First-principles data

When a Ga atom (with a share of the trapped electrons; neighbours O at 1.85, 1.91 and 1.97 Å; nearest metal Zn at 2.51 Å; 4.21 Å from the defect) at interstitial H (charge -1; as a hydroxyl; nearest metals Ga at 2.4 Å, Ga at 2.6 Å, Zn at 2.6 Å, Ga at 2.7 Å and Zn at 2.9 Å) in amorphous Ga-Zn oxide (Ga:Zn = 5:1) is calculated with DFT (r2SCAN) (remark: such values missed their lab check; a learned potential made the glass; metals trap two of the electrons; includes a lasting rearrangement of the glass), the C_Q (e²qQ/h) of ⁷¹Ga is -27.5 MHz and the η<sub>Q</sub> is 0.49.
We ran LAK on r2SCAN geometries on a Ga atom (with a share of the trapped electrons; neighbours O at 1.81, 1.92 and 1.95 Å; nearest metal Ga at 2.45 Å; 4.79 Å from the defect) at interstitial H (charge -1; as a hydroxyl; nearest metals Ga at 2.4 Å, Ga at 2.5 Å, Ga at 2.7 Å, Ga at 2.9 Å and Ga at 3.2 Å) in amorphous Ga2O3 (remark: such values missed their lab check; a learned potential made the glass; metals trap two of the electrons; includes a lasting rearrangement of the glass) and found that its C_Q (e²qQ/h) of ⁷¹Ga is 24.6 MHz and its η<sub>Q</sub> is 0.61.